Simulation summary

At the DFT (PBEsol) level, the band of the symmetric C-H stretch of CH3 bonded to O (3 modes per cell) at the reacting site before the step O-Hf(OMe)3* → O-HfH(OMe)2* + H2C=O (earlier: Hf(OMe)4 monomer binds at O-H and loses OMe as MeOH) on α-cristobalite SiO2(101) surface with 4.9 single silanol groups per nm² (1.6 nm² cell) (remark: not checked against measurements; rough, from few k-points) shows an IIR per cell (in-plane, x + y) of 130 km/mol.